PBE0-D3(BJ) on r²SCAN+rVV10 geometries predicts that the reaction Si-H + HF → Si-F + H2 of one molecule with one Si-H bond in amorphous silicon nitride with 20 at.% incorporated H (SiN:H, simulated as Si44N62H26) (one 1.48 Å bond selected for low TS energy, d(Si–H) = 1.48 Å and d(Si–N) = 1.71, 1.76, 1.79 Å at the attacked Si, leaving H bonded to 1 Si) (remark: the glass is a bond-switching model) has a computed gap of the cell at Γ (before the molecule comes) of 5.73 eV, a computed gap of the cell at Γ (with the molecule beside it, before it reacts) of 5.93 eV and a computed gap of the cell at Γ (in the product) of 5.72 eV.
PBE0-D3(BJ) on r²SCAN+rVV10 geometries gives the reaction Sc-O + H2O → Sc-OH + H-O of one molecule with one Sc-O bond in Sc2O3 with an amorphous structure (for a single typical 2.31 Å bond, target Sc 7-fold coordinated by O, leaving O 4-fold by Sc at 90°, 100° and 132° to the bond) (remark: a learned potential made the glass) a computed gap of the cell at Γ (before the molecule comes) of 6.29 eV, a computed gap of the cell at Γ (with the molecule beside it, before it reacts) of 6.14 eV and a computed gap of the cell at Γ (in the product) of 6.31 eV.
PBE0-D3(BJ) on r²SCAN+rVV10 geometries gives the reaction P-O + H2 → P-H + H-O of one molecule with one P-O bond in borophosphosilicate glass (Si28B6P4O75, B:P:Si = 3:2:14) (local environment of one typical 1.57 Å bond: 4 O around the attacked P, 1 P and 1 Si around the departing O, with a 128° bond angle at the latter) (remark: the glass is a bond-switching model) a computed gap of the cell at Γ (before the molecule comes) of 7.73 eV, a computed gap of the cell at Γ (with the molecule beside it, before it reacts) of 7.77 eV and a computed gap of the cell at Γ (in the product) of 7.61 eV.
PBE0-D3(BJ) on r²SCAN+rVV10 geometries predicts that the reaction Si-N + HF → Si-F + H-N of one molecule with one Si-N bond in amorphous SiOCN with 11% H (modelled as Si40O40N18C10H14) (at one 1.72 Å bond picked as typical, with the attacked Si bonded to 2 O and 2 N, and the leaving N to 3 Si at angles of 122° and 127° to the bond) (remark: the glass is a bond-switching model) has a computed gap of the cell at Γ (before the molecule comes) of 6.04 eV and a computed gap of the cell at Γ (with the molecule beside it, before it reacts) of 6.04 eV.